We ran RPA on r2SCAN's orbitals on an extra Ag atom in porous organosilicate glass (SiCOH) with two methyl groups to three Si (charge +1, mean over cells) (remark: not checked against measurements; the glass is a bond-switching model; a lower path may be missing; from 1 of 3 cells) and found that its change from r2SCAN in the barrier to migrate 10 Å from its lowest site is -0.05 eV.

When interstitial Mo in amorphous WO<sub>3</sub> (q = +6 e, averaged over the simulation cells) is calculated with RPA on r2SCAN's orbitals (remark: not checked against measurements; a learned potential made the glass; a saddle is unconfirmed; a lower path may be missing; the glass settles at the lowest site, which raises the barrier; from 1 of 2 cells), the change from r2SCAN in the barrier to migrate 10 Å from its lowest site is -0.50 eV.